Relaxed structures from a DFT study of Be on Ga's site next to Fe on Ga's site in GaN (P63mc)

They can include metastable forms and reference structures, such as a clean host or a free molecule. Learned potentials proposed many of the starting structures, and made any amorphous part.

A periodic cell (BeFeGa148N150, charge +1, net moment 3 μB), relaxed in r2SCAN:
300
Lattice="15.919 0 0 -7.9595 13.7863 0 0 0 15.5531" pbc="T T T"
Fe 0.017 1.828 0.007
Ga 12.733 1.845 0.007
Ga 3.182 1.878 0.004
Ga -1.599 4.595 0.007
Ga 1.624 4.618 0.003
Ga 11.143 4.596 -0.001
Ga 0.002 7.36 0
Ga -6.402 12.848 0.004
Ga 6.364 12.827 0.003
Ga 3.179 12.861 0.001
N -0.013 1.846 1.858
N 6.363 1.839 1.946
N 9.55 1.838 1.949
N 12.733 1.838 1.949
N -1.593 4.598 1.949
N 1.599 4.604 1.95
N 4.777 4.597 1.948
N -3.184 7.354 1.949
N 6.369 7.352 1.95
N -4.779 10.113 1.946
N 7.959 10.108 1.949
N -3.189 12.87 1.95
N 6.364 12.857 1.95
N 3.181 1.846 1.953
N 7.961 4.594 1.951
N 11.147 4.593 1.951
N 0 7.355 1.952
N 3.186 7.354 1.951
N 9.553 7.352 1.951
N -1.595 10.113 1.951
N 1.59 10.111 1.952
N 4.775 10.107 1.951
N -6.376 12.865 1.953
N -0.004 12.868 1.951
N 3.182 12.866 1.952
Ga 1.622 0.901 2.584
Ga 4.782 0.917 2.593
Ga 7.956 0.919 2.591
Ga 11.131 0.914 2.594
Ga 14.292 0.892 2.582
Ga 0.005 3.72 2.582
Ga 3.192 3.687 2.599
Ga 6.369 3.678 2.591
Ga 9.55 3.676 2.593
Ga 12.731 3.679 2.598
Ga -1.593 6.447 2.594
Ga 1.595 6.449 2.596
Ga 4.779 6.436 2.592
Ga 7.96 6.433 2.592
Ga 11.143 6.434 2.593
Ga -3.186 9.194 2.591
Ga -0.003 9.196 2.593
Ga 3.182 9.192 2.593
Ga 6.367 9.187 2.592
Ga 9.551 9.188 2.591
Ga -4.771 11.943 2.593
Ga -1.594 11.949 2.592
Ga 1.586 11.947 2.593
Ga 4.764 11.938 2.596
Ga 7.955 11.935 2.599
N 1.582 0.925 4.523
N 4.773 0.92 4.541
N 7.958 0.921 4.543
N 11.144 0.919 4.544
N 14.334 0.922 4.523
N 0.001 3.669 4.523
N 3.184 3.679 4.544
N 6.367 3.676 4.544
N 9.553 3.676 4.545
N 12.736 3.676 4.544
N -1.592 6.433 4.544
N 1.59 6.434 4.546
N 4.775 6.434 4.545
N 7.96 6.433 4.544
N 11.145 6.433 4.545
N -3.186 9.191 4.543
N -0.002 9.192 4.545
N 3.182 9.192 4.545
N 6.367 9.191 4.545
N 9.551 9.191 4.544
N 1.59 11.95 4.545
N 4.774 11.949 4.546
N 7.957 11.946 4.544
N -4.778 11.95 4.541
N -1.596 11.95 4.544
Ga -0.002 1.839 5.184
Ga 3.186 1.843 5.18
Ga 6.367 1.839 5.187
Ga 9.549 1.838 5.187
Ga 12.732 1.839 5.184
Ga -1.595 4.597 5.184
Ga 1.595 4.598 5.184
Ga 4.779 4.598 5.188
Ga 7.96 4.596 5.186
Ga 11.141 4.597 5.188
Ga -3.185 7.354 5.187
Ga -0.001 7.356 5.188
Ga 3.185 7.354 5.187
Ga 6.368 7.352 5.186
Ga 9.551 7.352 5.186
Ga -4.777 10.11 5.187
Ga -1.594 10.111 5.186
Ga 1.59 10.111 5.186
Ga 4.775 10.108 5.187
Ga 7.959 10.105 5.188
Ga -6.371 12.863 5.18
Ga -3.186 12.868 5.188
Ga -0.003 12.869 5.186
Ga 3.18 12.867 5.188
Ga 6.367 12.863 5.184
N -0.002 1.839 7.127
N 3.181 1.839 7.126
N 6.364 1.838 7.139
N 9.552 1.837 7.14
N 12.739 1.837 7.135
N -1.589 4.593 7.135
N 1.59 4.593 7.134
N 4.774 4.594 7.14
N 7.96 4.594 7.138
N 11.146 4.594 7.141
N -3.183 7.353 7.14
N -0.001 7.352 7.139
N 3.183 7.352 7.138
N 6.368 7.353 7.138
N 9.552 7.353 7.138
N -4.777 10.113 7.139
N -1.594 10.111 7.138
N 1.591 10.111 7.138
N 4.776 10.11 7.139
N 7.96 10.112 7.14
N -6.37 12.869 7.126
N -3.188 12.87 7.139
N -0.002 12.869 7.138
N 3.184 12.868 7.14
N 6.369 12.87 7.134
Ga 1.593 0.919 7.767
Ga 4.771 0.921 7.78
Ga 7.957 0.92 7.78
Ga 11.144 0.919 7.78
Ga 14.329 0.919 7.779
Ga 0.001 3.675 7.779
Ga 3.183 3.673 7.779
Ga 6.367 3.676 7.779
Ga 9.551 3.676 7.779
Ga 12.738 3.675 7.78
Ga -1.592 6.433 7.78
Ga 1.592 6.434 7.776
Ga 4.776 6.433 7.779
Ga 7.96 6.433 7.778
Ga 11.144 6.434 7.779
Ga -3.186 9.193 7.78
Ga -0.002 9.193 7.777
Ga 3.183 9.191 7.777
Ga 6.368 9.191 7.779
Ga 9.552 9.191 7.779
Ga -1.594 11.95 7.777
Ga 1.589 11.949 7.777
Ga 4.775 11.948 7.777
Ga -4.78 11.951 7.78
Ga 7.962 11.95 7.779
N 1.592 0.919 9.703
N 4.765 0.923 9.734
N 7.956 0.921 9.734
N 11.149 0.922 9.737
N 14.333 0.919 9.732
N 0.003 3.671 9.732
N 3.18 3.669 9.734
N 6.367 3.675 9.732
N 9.554 3.676 9.733
N 12.742 3.673 9.738
N -1.591 6.427 9.736
N 1.592 6.432 9.73
N 4.776 6.431 9.732
N 7.961 6.433 9.731
N 11.145 6.432 9.733
N -3.187 9.192 9.734
N -0.002 9.191 9.73
N 3.183 9.191 9.73
N 6.37 9.192 9.732
N 9.552 9.192 9.732
N 1.591 11.95 9.73
N 4.777 11.949 9.73
N -4.785 11.955 9.734
N -1.595 11.95 9.729
N 7.964 11.954 9.734
Ga 0.015 1.83 10.37
Ga 3.166 1.83 10.388
Ga 6.359 1.837 10.372
Ga 9.551 1.837 10.37
Ga 12.745 1.834 10.375
Ga -1.583 4.589 10.375
Ga 1.593 4.595 10.367
Ga 4.773 4.591 10.37
Ga 7.959 4.595 10.368
Ga 11.146 4.594 10.369
Ga -3.184 7.353 10.37
Ga 0.001 7.354 10.368
Ga 3.185 7.353 10.367
Ga 6.369 7.352 10.369
Ga 9.552 7.353 10.368
Ga -4.779 10.117 10.372
Ga -1.594 10.112 10.368
Ga 1.591 10.111 10.368
Ga 4.776 10.109 10.367
Ga 7.962 10.114 10.37
Ga -6.369 12.886 10.388
Ga -3.188 12.869 10.368
Ga -0.003 12.868 10.368
Ga 3.183 12.866 10.368
Ga 6.369 12.866 10.367
N 0.109 1.775 12.325
N 6.337 1.831 12.328
N 9.555 1.833 12.327
N 12.773 1.825 12.343
N -1.561 4.569 12.342
N 1.591 4.594 12.327
N 4.759 4.577 12.324
N 7.959 4.591 12.323
N 11.154 4.589 12.325
N -3.178 7.352 12.327
N 0.002 7.353 12.322
N 3.183 7.351 12.321
N 6.367 7.353 12.323
N 9.554 7.355 12.323
N -4.785 10.14 12.328
N -1.595 10.114 12.322
N 1.591 10.111 12.322
N 4.777 10.111 12.321
N 7.967 10.134 12.324
N -3.189 12.87 12.32
N -0.005 12.867 12.322
N 3.184 12.866 12.322
N 6.368 12.868 12.327
N 3.062 1.776 12.35
N -6.375 13.004 12.35
Be 1.581 0.925 12.644
Ga 4.707 0.922 12.943
Ga 14.407 0.916 12.93
Ga 0.042 3.609 12.93
Ga 3.161 3.626 12.943
Ga -4.812 12.006 12.943
Ga 7.992 11.993 12.943
Ga 7.944 0.919 12.954
Ga 11.156 0.915 12.955
Ga 6.36 3.672 12.955
Ga 9.553 3.674 12.958
Ga 12.747 3.67 12.957
Ga -1.582 6.425 12.955
Ga 1.593 6.433 12.955
Ga 4.772 6.424 12.955
Ga 7.96 6.433 12.958
Ga 11.146 6.433 12.957
Ga -3.192 9.204 12.954
Ga -0.004 9.194 12.957
Ga 3.184 9.191 12.956
Ga 6.374 9.199 12.955
Ga 9.552 9.2 12.955
Ga 1.588 11.95 12.957
Ga 4.777 11.948 12.955
Ga -1.603 11.954 12.956
N 4.737 0.927 14.91
N 7.952 0.92 14.911
N 11.16 0.917 14.914
N 14.396 0.912 14.949
N 0.04 3.621 14.949
N 3.187 3.685 14.907
N 6.368 3.676 14.911
N 9.557 3.673 14.913
N 12.749 3.669 14.915
N -1.582 6.421 14.914
N 1.591 6.439 14.912
N 4.776 6.435 14.91
N 7.963 6.432 14.912
N 11.149 6.43 14.913
N -3.189 9.197 14.911
N -0.006 9.194 14.913
N 3.18 9.193 14.911
N 6.366 9.19 14.91
N 9.552 9.19 14.911
N 4.771 11.946 14.912
N 7.953 11.941 14.907
N -4.801 11.977 14.91
N -1.606 11.956 14.913
N 1.587 11.952 14.913
N 1.47 0.988 15.039
Ga 6.356 1.841 15.546
Ga 9.549 1.838 15.55
Ga 4.786 4.603 15.547
Ga -3.185 7.355 15.549
Ga 6.37 7.351 15.548
Ga -4.784 10.118 15.546
Ga 7.958 10.097 15.547
Ga 7.962 4.594 15.55
Ga 3.189 7.358 15.55
Ga 9.554 7.351 15.55
Ga -1.596 10.116 15.551
Ga 1.588 10.112 15.551
Ga 4.773 10.103 15.55
Ga -3.196 12.874 15.55
Ga -0.008 12.868 15.551

A periodic cell (BeFeGa148N150, net moment 4 μB), relaxed in r2SCAN:
300
Lattice="15.919 0 0 -7.9595 13.7863 0 0 0 15.5531" pbc="T T T"
Ga 6.382 1.841 0.004
Ga 9.565 1.839 0
Ga 1.556 4.541 0.002
Ga 4.774 4.597 0.003
Ga 7.959 4.596 0.001
Ga 11.144 4.595 0.001
Ga -3.178 7.34 0
Ga 0.001 7.341 0
Ga 3.175 7.342 0
Ga 6.364 7.354 0.002
Ga 9.55 7.351 0.001
Ga -4.771 10.096 0.004
Ga -1.588 10.104 0.002
Ga 1.594 10.108 0.001
Ga 4.78 10.122 0
Ga 7.956 10.11 0.003
Ga -3.177 12.863 0.003
Ga 0.006 12.866 0.002
Ga 3.194 12.871 0
Ga 6.396 12.925 0.002
Be -0.22 1.965 0.07
N -0.013 1.845 1.806
N 3.181 1.838 1.939
N 12.733 1.841 1.95
N -1.596 4.596 1.95
N -6.369 12.869 1.939
N 6.367 1.838 1.956
N 9.552 1.838 1.953
N 1.59 4.593 1.952
N 4.776 4.596 1.954
N 7.958 4.596 1.955
N 11.14 4.597 1.953
N -3.184 7.352 1.953
N -0.002 7.352 1.953
N 3.181 7.352 1.953
N 6.365 7.353 1.955
N 9.55 7.353 1.955
N -4.776 10.109 1.956
N -1.592 10.109 1.955
N 1.591 10.11 1.954
N 4.775 10.112 1.953
N 7.959 10.109 1.954
N -3.183 12.866 1.953
N 0 12.867 1.955
N 3.183 12.868 1.953
N 6.368 12.87 1.952
Ga 1.552 0.941 2.527
Ga 4.771 0.918 2.588
Ga 7.96 0.919 2.594
Ga 11.148 0.921 2.589
Ga 14.351 0.935 2.55
Ga -0.003 3.647 2.55
Ga 3.18 3.677 2.584
Ga 6.366 3.677 2.594
Ga 9.551 3.676 2.593
Ga 12.734 3.677 2.586
Ga -1.591 6.428 2.589
Ga 1.588 6.428 2.587
Ga 4.773 6.434 2.593
Ga 7.958 6.434 2.593
Ga 11.142 6.433 2.593
Ga -3.184 9.189 2.594
Ga 0 9.189 2.592
Ga 3.183 9.191 2.59
Ga 6.365 9.192 2.593
Ga 9.55 9.191 2.594
Ga -1.591 11.947 2.594
Ga 1.593 11.948 2.592
Ga -4.778 11.952 2.588
Ga 4.778 11.953 2.587
Ga 7.956 11.95 2.584
N 1.581 0.925 4.504
N 4.771 0.92 4.542
N 7.957 0.92 4.548
N 11.142 0.919 4.544
N 14.331 0.924 4.52
N -0.003 3.67 4.52
N 3.182 3.676 4.538
N 6.365 3.677 4.548
N 9.549 3.677 4.547
N 12.732 3.678 4.541
N -1.594 6.434 4.544
N 1.589 6.433 4.543
N 4.773 6.434 4.547
N 7.957 6.434 4.547
N 11.141 6.435 4.547
N -3.186 9.192 4.548
N -0.002 9.191 4.547
N 3.182 9.191 4.545
N 6.366 9.192 4.547
N 9.549 9.192 4.548
N -1.595 11.949 4.548
N 1.59 11.949 4.547
N 4.774 11.95 4.543
N 7.958 11.948 4.538
N -4.779 11.951 4.542
Ga -0.003 1.839 5.169
Ga 3.172 1.836 5.165
Ga 6.363 1.838 5.184
Ga 9.551 1.838 5.184
Ga 12.738 1.838 5.17
Ga -1.591 4.592 5.17
Ga 1.585 4.592 5.169
Ga 4.771 4.595 5.183
Ga 7.958 4.596 5.185
Ga 11.143 4.595 5.183
Ga -3.185 7.352 5.184
Ga -0.002 7.352 5.183
Ga 3.18 7.352 5.183
Ga 6.365 7.354 5.185
Ga 9.55 7.353 5.185
Ga -4.778 10.113 5.184
Ga -1.594 10.11 5.185
Ga 1.591 10.11 5.184
Ga 4.774 10.113 5.183
Ga 7.957 10.113 5.183
Ga -6.372 12.877 5.165
Ga -3.188 12.869 5.183
Ga -0.001 12.868 5.185
Ga 3.183 12.869 5.183
Ga 6.367 12.874 5.169
N -0.003 1.839 7.127
N 3.178 1.839 7.126
N 6.362 1.838 7.14
N 9.549 1.838 7.139
N 12.734 1.839 7.128
N -1.594 4.596 7.128
N 1.589 4.595 7.128
N 4.771 4.595 7.139
N 7.957 4.596 7.139
N 11.142 4.596 7.138
N -3.186 7.354 7.139
N -0.002 7.353 7.138
N 3.18 7.353 7.138
N 6.365 7.354 7.139
N 9.549 7.354 7.139
N -4.779 10.114 7.14
N -1.595 10.111 7.14
N 1.589 10.111 7.138
N 4.773 10.112 7.138
N 7.957 10.114 7.139
N -6.372 12.871 7.126
N -3.189 12.87 7.141
N -0.003 12.868 7.14
N 3.182 12.868 7.138
N 6.366 12.869 7.128
Ga 1.589 0.92 7.762
Ga 4.767 0.923 7.776
Ga 7.957 0.92 7.777
Ga 11.144 0.921 7.775
Ga 14.323 0.919 7.764
Ga -0.003 3.679 7.764
Ga 3.177 3.676 7.772
Ga 6.364 3.677 7.776
Ga 9.55 3.677 7.776
Ga 12.736 3.675 7.773
Ga -1.594 6.431 7.775
Ga 1.589 6.432 7.775
Ga 4.772 6.435 7.776
Ga 7.957 6.435 7.777
Ga 11.141 6.434 7.776
Ga -3.187 9.192 7.777
Ga -0.002 9.191 7.776
Ga 3.181 9.192 7.777
Ga 6.364 9.193 7.776
Ga 9.548 9.193 7.776
Ga -1.596 11.95 7.777
Ga 1.59 11.949 7.776
Ga -4.784 11.953 7.776
Ga 4.775 11.951 7.775
Ga 7.956 11.954 7.772
N 1.588 0.921 9.719
N 4.764 0.925 9.739
N 7.955 0.921 9.732
N 11.145 0.922 9.731
N 14.323 0.919 9.719
N -0.002 3.679 9.719
N 3.176 3.676 9.734
N 6.364 3.678 9.731
N 9.55 3.677 9.73
N 12.737 3.675 9.73
N -1.594 6.43 9.731
N 1.589 6.431 9.731
N 4.772 6.434 9.731
N 7.957 6.435 9.73
N 11.141 6.434 9.73
N -3.188 9.193 9.732
N -0.003 9.191 9.731
N 3.182 9.192 9.732
N 6.365 9.193 9.731
N 9.548 9.193 9.731
N 1.589 11.95 9.731
N -4.787 11.955 9.739
N -1.598 11.951 9.732
N 4.776 11.951 9.731
N 7.956 11.954 9.734
Ga -0.007 1.842 10.339
Ga 3.167 1.841 10.371
Ga 6.364 1.841 10.37
Ga 9.552 1.839 10.368
Ga 12.74 1.838 10.374
Ga -1.59 4.591 10.374
Ga 1.582 4.594 10.377
Ga 4.772 4.596 10.368
Ga 7.958 4.596 10.369
Ga 11.144 4.595 10.367
Ga -3.185 7.351 10.368
Ga -0.003 7.352 10.369
Ga 3.179 7.353 10.371
Ga 6.365 7.354 10.368
Ga 9.549 7.353 10.369
Ga -4.78 10.111 10.37
Ga -1.595 10.111 10.369
Ga 1.589 10.111 10.37
Ga 4.773 10.113 10.371
Ga 7.956 10.112 10.368
Ga -6.379 12.879 10.371
Ga -3.189 12.87 10.371
Ga -0.002 12.868 10.369
Ga 3.183 12.869 10.369
Ga 6.363 12.875 10.377
N 0.028 1.822 12.283
N 3.161 1.845 12.349
N 6.362 1.839 12.324
N 9.556 1.838 12.322
N 12.756 1.834 12.33
N -1.578 4.579 12.33
N 1.579 4.588 12.334
N 4.774 4.597 12.322
N 7.958 4.595 12.322
N 11.145 4.594 12.32
N -3.182 7.348 12.322
N -0.002 7.351 12.322
N 3.178 7.351 12.325
N 6.366 7.353 12.322
N 9.551 7.353 12.322
N -4.779 10.114 12.324
N -1.594 10.11 12.323
N 1.59 10.111 12.323
N 4.774 10.115 12.325
N 7.957 10.11 12.322
N -6.386 12.883 12.349
N -3.19 12.87 12.325
N -0.002 12.868 12.323
N 3.184 12.869 12.322
N 6.367 12.881 12.334
Fe 1.569 0.932 13.002
Ga 4.775 0.916 12.974
Ga 7.962 0.919 12.963
Ga 11.153 0.92 12.964
Ga 14.354 0.928 13.014
Ga 0.005 3.648 13.014
Ga 3.179 3.696 12.973
Ga 6.366 3.678 12.964
Ga 9.553 3.677 12.962
Ga 12.737 3.675 12.965
Ga -1.588 6.424 12.964
Ga 1.586 6.429 12.969
Ga 4.773 6.437 12.963
Ga 7.958 6.434 12.962
Ga 11.143 6.431 12.962
Ga -3.183 9.187 12.963
Ga -0.001 9.189 12.962
Ga 3.182 9.191 12.964
Ga 6.363 9.19 12.963
Ga 9.548 9.19 12.964
Ga -4.774 11.949 12.974
Ga -1.592 11.948 12.963
Ga 1.592 11.949 12.962
Ga 7.94 11.941 12.973
Ga 4.776 11.955 12.969
N 1.691 0.861 14.821
N 4.797 0.916 14.918
N 7.971 0.919 14.915
N 11.16 0.922 14.914
N 3.185 3.676 14.917
N 6.367 3.677 14.916
N 9.55 3.677 14.914
N 12.728 3.68 14.913
N -1.587 6.416 14.914
N 1.584 6.404 14.919
N 4.774 6.433 14.914
N 7.957 6.434 14.915
N 11.142 6.433 14.914
N -3.179 9.181 14.915
N 0.003 9.184 14.915
N 3.187 9.189 14.917
N 6.367 9.192 14.914
N 9.55 9.19 14.916
N -4.763 11.93 14.918
N -1.586 11.944 14.915
N 1.599 11.948 14.915
N 7.96 11.946 14.917
N 4.797 11.969 14.919
N 14.421 0.993 14.958
N -0.018 3.557 14.958
Ga 3.202 1.842 15.546
Ga 12.766 1.84 15.549
Ga -1.579 4.567 15.549
Ga -6.363 12.849 15.546

A periodic cell (BeFeGa148N150, charge -1, net moment 5 μB), relaxed in r2SCAN:
300
Lattice="15.919 0 0 -7.9595 13.7863 0 0 0 15.5531" pbc="T T T"
Ga 9.549 1.839 -0.001
Ga -3.183 7.352 -0.001
Ga -4.776 10.113 -0.001
Ga 1.592 10.108 -0.001
Ga 4.775 10.108 -0.001
Ga -0.002 12.868 -0.001
Ga 3.184 12.867 -0.001
N 3.184 1.843 1.931
N 6.369 1.837 1.949
N 1.598 4.594 1.931
N 4.772 4.593 1.931
N 3.184 7.355 1.949
N -0.001 1.836 1.951
N 9.551 1.838 1.954
N 12.735 1.838 1.954
N -1.594 4.597 1.953
N 7.959 4.596 1.951
N 11.143 4.595 1.954
N -3.184 7.353 1.954
N 0 7.352 1.951
N 6.368 7.353 1.951
N 9.551 7.353 1.954
N -4.776 10.11 1.954
N -1.592 10.11 1.954
N 1.592 10.11 1.954
N 4.776 10.11 1.954
N 7.959 10.11 1.953
N -6.367 12.867 1.951
N -3.184 12.867 1.951
N 0 12.867 1.954
N 3.184 12.867 1.954
N 6.367 12.867 1.954
Ga 1.599 0.925 2.578
Ga 4.77 0.925 2.577
Ga 7.956 0.921 2.591
Ga 11.143 0.92 2.592
Ga 14.33 0.92 2.591
Ga 0.008 3.679 2.574
Ga 3.185 3.676 2.577
Ga 6.36 3.679 2.578
Ga 9.549 3.677 2.59
Ga 12.737 3.677 2.591
Ga -1.59 6.433 2.59
Ga 1.594 6.426 2.578
Ga 4.774 6.425 2.578
Ga 7.957 6.433 2.59
Ga 11.143 6.433 2.591
Ga -3.184 9.191 2.591
Ga 0 9.188 2.59
Ga 3.184 9.187 2.591
Ga 6.367 9.188 2.59
Ga 9.551 9.191 2.591
Ga -1.594 11.95 2.591
Ga 1.591 11.948 2.592
Ga 4.776 11.948 2.592
Ga 7.962 11.95 2.59
Ga -4.776 11.951 2.589
N 1.593 0.92 4.537
N 4.775 0.92 4.537
N 7.958 0.92 4.546
N 11.143 0.919 4.546
N 14.328 0.92 4.546
N 0.001 3.677 4.535
N 3.184 3.676 4.536
N 6.366 3.677 4.537
N 9.55 3.677 4.546
N 12.735 3.677 4.546
N -1.592 6.434 4.546
N 1.592 6.433 4.537
N 4.775 6.433 4.537
N 7.959 6.433 4.545
N 11.143 6.434 4.546
N -3.184 9.191 4.546
N 0 9.19 4.546
N 3.184 9.19 4.546
N 6.368 9.19 4.546
N 9.551 9.191 4.546
N -4.776 11.949 4.545
N -1.593 11.948 4.546
N 1.591 11.948 4.547
N 4.776 11.948 4.547
N 7.96 11.948 4.546
Ga 0.004 1.841 5.181
Ga 3.184 1.84 5.178
Ga 6.363 1.841 5.182
Ga 9.55 1.839 5.185
Ga 12.736 1.839 5.184
Ga -1.587 4.594 5.182
Ga 1.593 4.594 5.177
Ga 4.774 4.595 5.178
Ga 7.955 4.594 5.184
Ga 11.143 4.595 5.185
Ga 3.184 7.348 5.182
Ga 6.364 7.35 5.184
Ga -3.183 7.352 5.185
Ga 0.004 7.35 5.183
Ga 9.55 7.352 5.185
Ga -4.776 10.112 5.185
Ga -1.592 10.11 5.185
Ga 1.592 10.109 5.185
Ga 4.775 10.108 5.185
Ga 7.959 10.11 5.186
Ga -6.367 12.872 5.184
Ga -3.185 12.872 5.184
Ga -0.001 12.868 5.185
Ga 3.184 12.867 5.185
Ga 6.369 12.868 5.185
N 0.003 1.84 7.137
N 3.184 1.839 7.128
N 6.364 1.84 7.138
N 9.55 1.839 7.138
N 12.735 1.838 7.138
N -1.589 4.594 7.137
N 1.592 4.595 7.128
N 4.775 4.595 7.128
N 7.955 4.594 7.138
N 11.142 4.595 7.139
N 3.184 7.349 7.138
N -3.184 7.353 7.138
N 0.003 7.351 7.138
N 6.364 7.35 7.139
N 9.55 7.352 7.139
N -4.776 10.111 7.139
N -1.592 10.11 7.139
N 1.592 10.109 7.138
N 4.775 10.109 7.139
N 7.958 10.11 7.14
N -6.368 12.871 7.138
N -3.184 12.871 7.138
N -0.001 12.868 7.138
N 3.183 12.867 7.139
N 6.368 12.867 7.138
Ga 1.599 0.925 7.785
Ga 4.769 0.926 7.787
Ga 7.955 0.922 7.778
Ga 11.143 0.92 7.778
Ga 14.331 0.921 7.776
Ga 0.008 3.679 7.786
Ga 3.184 3.676 7.777
Ga 6.358 3.679 7.787
Ga 9.548 3.677 7.78
Ga 12.737 3.677 7.778
Ga -1.59 6.433 7.778
Ga 1.594 6.425 7.786
Ga 4.773 6.424 7.787
Ga 7.956 6.432 7.78
Ga 11.143 6.433 7.779
Ga -3.184 9.191 7.779
Ga 0 9.188 7.78
Ga 3.183 9.186 7.778
Ga 6.367 9.188 7.78
Ga 9.551 9.191 7.779
Ga 1.591 11.948 7.779
Ga 4.776 11.947 7.779
Ga -4.776 11.952 7.78
Ga -1.595 11.95 7.78
Ga 7.962 11.951 7.78
N 1.602 0.927 9.735
N 4.767 0.927 9.737
N 7.958 0.92 9.729
N 11.143 0.92 9.731
N 14.327 0.919 9.727
N 0.01 3.68 9.737
N 3.184 3.675 9.709
N 6.356 3.68 9.737
N 9.547 3.678 9.732
N 12.736 3.677 9.73
N -1.591 6.435 9.729
N 1.593 6.422 9.736
N 4.772 6.421 9.738
N 7.957 6.433 9.731
N 11.143 6.434 9.732
N -3.184 9.192 9.732
N 0 9.188 9.733
N 3.183 9.189 9.73
N 6.367 9.187 9.733
N 9.551 9.191 9.732
N 1.591 11.948 9.731
N 4.776 11.947 9.731
N -4.776 11.95 9.731
N -1.595 11.95 9.733
N 7.962 11.95 9.733
Ga 0.005 1.838 10.371
Ga 6.362 1.841 10.375
Ga 9.548 1.839 10.371
Ga 12.737 1.839 10.37
Ga 3.184 1.871 10.425
Ga -1.584 4.595 10.373
Ga 1.621 4.579 10.422
Ga 4.747 4.579 10.426
Ga 7.947 4.593 10.376
Ga 11.142 4.594 10.372
Ga 0.007 7.344 10.375
Ga 3.183 7.346 10.375
Ga 6.359 7.344 10.376
Ga -3.182 7.352 10.372
Ga 9.548 7.351 10.372
Ga -4.776 10.114 10.371
Ga -1.591 10.111 10.372
Ga 1.592 10.107 10.371
Ga 4.774 10.107 10.371
Ga 7.958 10.111 10.373
Ga -6.364 12.879 10.376
Ga -3.188 12.879 10.376
Ga -0.002 12.869 10.371
Ga 3.183 12.867 10.371
Ga 6.369 12.869 10.371
N -0.001 1.818 12.314
N 6.37 1.837 12.322
N 9.55 1.837 12.323
N 12.736 1.838 12.323
N -1.593 4.602 12.319
N 7.94 4.59 12.326
N 11.137 4.593 12.325
N 0.014 7.34 12.326
N 6.352 7.339 12.327
N -3.184 7.356 12.324
N 3.184 7.356 12.322
N 9.547 7.352 12.324
N -4.777 10.114 12.324
N -1.59 10.112 12.325
N 1.593 10.11 12.323
N 4.774 10.109 12.323
N 7.957 10.112 12.325
N -6.361 12.885 12.327
N -3.188 12.886 12.327
N 0 12.868 12.323
N 3.183 12.867 12.324
N 6.365 12.864 12.323
N 3.186 1.951 12.361
N 1.705 4.545 12.358
N 4.683 4.538 12.362
Ga 7.951 0.924 12.961
Ga 11.143 0.921 12.961
Ga 14.334 0.921 12.961
Ga 1.63 0.97 12.955
Ga 4.742 0.969 12.954
Fe 0.059 3.683 12.951
Be 3.195 3.673 12.967
Ga 6.308 3.68 12.955
Ga 9.536 3.677 12.961
Ga 12.743 3.678 12.96
Ga -1.584 6.432 12.96
Ga 1.617 6.381 12.956
Ga 4.748 6.377 12.954
Ga 7.948 6.428 12.96
Ga 11.142 6.433 12.96
Ga -3.184 9.194 12.961
Ga 0.005 9.18 12.96
Ga 3.184 9.181 12.961
Ga 6.362 9.179 12.96
Ga 9.55 9.192 12.961
Ga 1.589 11.947 12.961
Ga 4.776 11.945 12.962
Ga -4.775 11.96 12.96
Ga -1.599 11.959 12.96
Ga 7.967 11.959 12.96
N 3.187 3.676 14.798
N 1.592 0.92 14.913
N 4.777 0.92 14.912
N 7.961 0.918 14.915
N 11.143 0.92 14.916
N 14.326 0.918 14.915
N 0.001 3.676 14.925
N 6.368 3.675 14.913
N 9.55 3.677 14.915
N 12.735 3.678 14.915
N -1.593 6.435 14.914
N 1.594 6.434 14.912
N 4.775 6.434 14.912
N 7.96 6.434 14.914
N 11.143 6.434 14.915
N -3.184 9.192 14.916
N 0 9.189 14.915
N 3.184 9.193 14.916
N 6.368 9.19 14.915
N 9.552 9.191 14.915
N -4.775 11.948 14.915
N -1.593 11.949 14.915
N 1.591 11.948 14.916
N 4.775 11.948 14.916
N 7.961 11.949 14.915
Ga 0.005 1.838 15.545
Ga 6.363 1.841 15.545
Ga 3.184 1.881 15.504
Ga -1.585 4.595 15.548
Ga 1.633 4.575 15.502
Ga 4.74 4.574 15.504
Ga 7.95 4.593 15.547
Ga 0.007 7.345 15.547
Ga 3.185 7.348 15.545
Ga 6.36 7.346 15.546
Ga -6.365 12.877 15.546
Ga -3.186 12.877 15.547
Ga 12.737 1.839 15.551
Ga 11.142 4.595 15.551
Ga 9.549 7.352 15.551
Ga -1.591 10.111 15.551
Ga 7.958 10.111 15.55
Ga 6.369 12.868 15.551
